At the RPBE//rev-vdW-DF2 level, SiC on the (0001) surface of ruthenium (remark: the same calculation in rev-vdW-DF2 missed its lab check) shows a formation energy (against CH4(g), SiH4(g) and H2(g)) of 0.84 eV.
According to HSE06, a-InGaZnO4 with interstitial O (at a site where it rests at charge 0 as a peroxide ion, with O bonded to Ga at 1.96 Å, Zn at 2.07 Å, In at 2.38 Å, and O bonded to Ga at 2.05 Å, Ga at 2.12 Å, In at 2.38 Å, Fermi level at the conduction band minimum, against ½O2) (remark: a learned potential made the glass; not checked against measurements, and a related check on crystals missed; one site in one model) has a formation energy (charge 0) of 0.78 eV.
According to optB88-vdW//rev-vdW-DF2, CH2CCH on the (110) surface of molybdenum (remark: the same calculation in rev-vdW-DF2 missed its lab check) has a formation energy (against CH4(g) and H2(g)) of 1.71 eV.
According to optB88-vdW//rev-vdW-DF2, CCHCHC on the (211) surface of iridium (remark: the same calculation in rev-vdW-DF2 missed its lab check) has a formation energy (against CH4(g) and H2(g)) of 3.92 eV.
At the RPBE//rev-vdW-DF2 level, CH3COH on the (111) surface of rhodium (remark: the same calculation in rev-vdW-DF2 missed its lab check) shows a formation energy (against CH4(g), H2O(g) and H2(g)) of 2.43 eV.